DFT results

DFT (PBEsol) gives perovskite SrTiO3 with 5 Ba for Sr in 8 formula units (one quasi-random cell, stress-free, space group Cm, pseudocubic axes a ≤ b ≤ c) (remark: the same calculation in PBEsol on the r2SCAN+rVV10 structure missed its lab check) an ion-clamped dielectric constant in the a direction of 6.10, a high-frequency dielectric constant along b of 6.09 and a clamped-ion dielectric constant in the c direction of 6.09.
PBEsol on r2SCAN+rVV10 geometries predicts that Y/Ta-substituted BaTiO3 in the perovskite structure (1 Ti-site Y and 1 Ti-site Ta per 8 f.u.) (stress-free monoclinic Cm phase, most stable ordering found, pseudocubic frame with a ≤ b ≤ c) (remark: this method missed its lab check) has an ion-clamped dielectric constant in the a direction of 5.45, a high-frequency dielectric constant along b of 5.45 and a clamped-ion dielectric constant in the c direction of 5.17.
DFT (PBEsol) gives a rutile-type TiO2–SiO2 superlattice with (001) interfaces (2 + 1 cation planes per period, relaxed to zero stress, P21/c, axes of the ideal rutile cell chosen so that a ≤ b) (remark: the same calculation in PBEsol on the r2SCAN+rVV10 structure missed its lab check) an ion-clamped dielectric constant in the a direction of 6.01, a high-frequency dielectric constant along b of 5.92 and a clamped-ion dielectric constant in the c direction of 7.08.
DFT (PBEsol) predicts that CaTiO3 with the perovskite structure ((001) layer, -2% equibiaxial strain, Pm space group, pc axes a ≤ b) (remark: the same calculation in PBEsol on the r2SCAN+rVV10 structure missed its lab check) has an ion-clamped dielectric constant in the a direction of 6.17, a high-frequency dielectric constant along b of 6.16 and a clamped-ion dielectric constant in the c direction of 5.78.
DFT (PBEsol) predicts that SrHfO3 with the perovskite structure ((001) film, biaxial ε_∥ = 0%, SG Pnma, pc axes a ≤ b) (remark: the same calculation in PBEsol on the r2SCAN+rVV10 structure missed its lab check) has an ion-clamped dielectric constant in the a direction of 4.45, a high-frequency dielectric constant along b of 4.42 and a clamped-ion dielectric constant in the c direction of 4.45.
PBEsol on r2SCAN+rVV10 geometries gives rutile TiO2 ((001) film clamped to the lattice of MoO2, space group I-4, the ideal rutile cell's axes a ≤ b) (remark: this method missed its lab check) an ion-clamped dielectric constant in the a direction of 5.85, a high-frequency dielectric constant along b of 5.85 and a clamped-ion dielectric constant in the c direction of 7.91.
PBEsol on r2SCAN+rVV10 geometries gives perovskite SrTiO3 with 1 Sr replaced by La and 1 O by N in a supercell of 8 formula units (zero-stress geometry in P1, lowest-energy atomic arrangement found, axes chosen so that a_pc ≤ b_pc ≤ c_pc) (remark: this method missed its lab check) an ion-clamped dielectric constant in the a direction of 6.43, a high-frequency dielectric constant along b of 6.40 and a clamped-ion dielectric constant in the c direction of 6.86.
DFT (PBEsol) gives TiO2 in its rutile form ((101) film coherently strained to RhO2, space group P21/c, ideal rutile axes) (remark: the same calculation in PBEsol on the r2SCAN+rVV10 structure missed its lab check) an ion-clamped dielectric constant in the a direction of 7.58, a high-frequency dielectric constant along b of 7.34 and a clamped-ion dielectric constant in the c direction of 8.77.
DFT (LDA) predicts that a rutile TiO2 supercell (8 formula units) containing 1 oxygen vacancy and 2 Al substituting for Ti (lowest-energy configuration found, (101) film strained 50% of the way to the IrO2 lattice, space group P1, ideal rutile axes) (remark: the same calculation in PBEsol on the r2SCAN+rVV10 structure missed its lab check) has an ion-clamped dielectric constant in the a direction of 5.67, a high-frequency dielectric constant along b of 5.61 and a clamped-ion dielectric constant in the c direction of 6.56.
PBEsol on r2SCAN+rVV10 geometries gives NdGaO3 with the perovskite structure (Pnma (No. 62), unstressed, pseudo-cubic axes ordered a ≤ b ≤ c) (remark: this method missed its lab check) an ion-clamped dielectric constant in the a direction of 4.80, a high-frequency dielectric constant along b of 4.93 and a clamped-ion dielectric constant in the c direction of 4.93.
PBEsol on r2SCAN+rVV10 geometries predicts that anatase TiO2 with 2 Y for Ti and 2 interstitial H in 8 formula units (lowest arrangement found, stress-free, space group P1, the ideal anatase cell's axes a ≤ b) (remark: this method missed its lab check; the anatase cell is partly reconstructed) has an ion-clamped dielectric constant in the a direction of 5.98, a high-frequency dielectric constant along b of 5.21 and a clamped-ion dielectric constant in the c direction of 5.45.
PBEsol on r2SCAN+rVV10 geometries predicts that TiO2 (anatase, 24 f.u.) with 2 of the Ti sites occupied by La and 1 of the O sites vacant (lowest-energy ordering found, stress-free Pmm2 structure, ideal anatase setting with a ≤ b) (remark: this method missed its lab check; the anatase cell is partly reconstructed; its symmetry isn't settled) has an ion-clamped dielectric constant in the a direction of 6.51, a high-frequency dielectric constant along b of 6.35 and a clamped-ion dielectric constant in the c direction of 6.02.
DFT (PBEsol) gives a perovskite cell of 8 SrTiO3 units with 4 of its titanium atoms replaced by tin (Cc structure, single quasi-random supercell, no applied stress, pseudo-cubic axes a, b, c from shortest to longest) (remark: the same calculation in PBEsol on the r2SCAN+rVV10 structure missed its lab check; its symmetry isn't settled) an ion-clamped dielectric constant in the a direction of 5.02, a high-frequency dielectric constant along b of 4.98 and a clamped-ion dielectric constant in the c direction of 4.98.
DFT (LDA) gives a (111) superlattice of perovskite SrTiO3 and SrHfO3 (1 and 3 cation planes in turn, stress-free, space group P21/c, pseudocubic axes a ≤ b ≤ c) (remark: the same calculation in PBEsol on the r2SCAN+rVV10 structure missed its lab check) an ion-clamped dielectric constant in the a direction of 4.84, a high-frequency dielectric constant along b of 4.85 and a clamped-ion dielectric constant in the c direction of 4.85.
DFT (LDA) predicts that KTaO3 with the perovskite structure (stress-free, space group Pm-3m, pseudocubic axes a ≤ b ≤ c) (remark: the same calculation in PBEsol on the r2SCAN+rVV10 structure missed its lab check) has an ion-clamped dielectric constant in the a direction of 5.48, a high-frequency dielectric constant along b of 5.48 and a clamped-ion dielectric constant in the c direction of 5.48.
DFT (PBEsol) predicts that TiO2 (anatase, 16 f.u.) with 1 of the Ti sites occupied by Zn and 1 of the O sites vacant (lowest-energy config. found, stress = 0, SG Pm, ideal anatase axes a ≤ b) (remark: the same calculation in PBEsol on the r2SCAN+rVV10 structure missed its lab check) has an ion-clamped dielectric constant in the a direction of 6.56, a high-frequency dielectric constant along b of 6.10 and a clamped-ion dielectric constant in the c direction of 5.96.
DFT (PBEsol) gives TiO2 (anatase, 12 f.u.) with 2 of the Ti sites occupied by Sc and 1 of the O sites vacant (most stable of the configurations tested, unstressed, P1 space group, axes in the ideal anatase setting with a ≤ b) (remark: the same calculation in PBEsol on the r2SCAN+rVV10 structure missed its lab check) an ion-clamped dielectric constant in the a direction of 5.95, a high-frequency dielectric constant along b of 5.41 and a clamped-ion dielectric constant in the c direction of 5.48.
DFT (LDA) gives a rutile TiO2 supercell (8 formula units) with 1 Al and 1 Ta substituting for Ti atoms (lowest-energy configuration found, (101) film coherently strained to RuO2, space group P1, ideal rutile axes) (remark: the same calculation in PBEsol on the r2SCAN+rVV10 structure missed its lab check; for one orientation of the dopants) an ion-clamped dielectric constant in the a direction of 6.76, a high-frequency dielectric constant along b of 6.55 and a clamped-ion dielectric constant in the c direction of 7.56.
DFT (PBEsol) gives SrTiO3 with the perovskite structure ((001) film clamped to the lattice of SrRuO3, space group Cc, pseudocubic axes a ≤ b) (remark: the same calculation in PBEsol on the r2SCAN+rVV10 structure missed its lab check; its symmetry isn't settled) an ion-clamped dielectric constant in the a direction of 6.09, a high-frequency dielectric constant along b of 6.08 and a clamped-ion dielectric constant in the c direction of 6.16.
PBEsol on r2SCAN+rVV10 geometries gives perovskite SrTiO3 ((110) film at -3% biaxial strain, space group Imm2, pseudocubic axes a ≤ b) (remark: this method missed its lab check) an ion-clamped dielectric constant in the a direction of 6.32, a high-frequency dielectric constant along b of 6.32 and a clamped-ion dielectric constant in the c direction of 6.32.
DFT (LDA) gives B1 MgO with 4 substitutional Be on the Mg sublattice per 16-formula-unit supercell (one quasi-random cell, (111) film clamped to the lattice of TiN, space group P1, pseudocubic axes a ≤ b ≤ c) (remark: the same calculation in PBEsol on the r2SCAN+rVV10 structure missed its lab check; for one orientation of the dopants) an ion-clamped dielectric constant in the a direction of 3.15, a high-frequency dielectric constant along b of 3.16 and a clamped-ion dielectric constant in the c direction of 3.14.
DFT (LDA) predicts that (Al, Li) co-doped anatase TiO2 (2 Al_Ti + 2 Li_i in 8 f.u.) (most stable configuration found, cell and ions fully relaxed, P-4m2 symmetry, ideal anatase axes (a ≤ b)) (remark: the same calculation in PBEsol on the r2SCAN+rVV10 structure missed its lab check) has an ion-clamped dielectric constant in the a direction of 6.10, a high-frequency dielectric constant along b of 6.10 and a clamped-ion dielectric constant in the c direction of 5.21.
DFT (PBEsol) predicts that a perovskite cell of 8 CaTiO3 units with 4 of its titanium atoms replaced by zirconium (stress-free P1 structure, one SQS configuration, axes of the pseudocubic cell with a ≤ b ≤ c) (remark: the same calculation in PBEsol on the r2SCAN+rVV10 structure missed its lab check) has an ion-clamped dielectric constant in the a direction of 5.13, a high-frequency dielectric constant along b of 5.20 and a clamped-ion dielectric constant in the c direction of 5.19.
PBEsol on r2SCAN+rVV10 geometries gives (La, Li) co-doped anatase TiO2 (1 La_Ti + 1 Li_i in 8 f.u.) (most stable of the configurations tested, unstressed, P1 space group, axes in the ideal anatase setting with a ≤ b) (remark: this method missed its lab check) an ion-clamped dielectric constant in the a direction of 5.87, a high-frequency dielectric constant along b of 5.82 and a clamped-ion dielectric constant in the c direction of 5.49.